DFT results

According to HISS, the O-site N dopant in a-InGaZnO₄ (3 K/ps quench) (parent site O, CN = 4: Zn (1.97 Å), In (2.10, 2.27, 2.45 Å)) (remark: a learned potential made the glass; not checked against measurements, and a related check on crystals missed; a single hole may be bound too weakly; one site in one model) has a transition level below conduction band (+1/0) of 1.54 eV, a transition level below conduction band (0/-1) of 1.07 eV, a transition level above valence band (+1/0) of 1.96 eV and a transition level above valence band (0/-1) of 2.42 eV.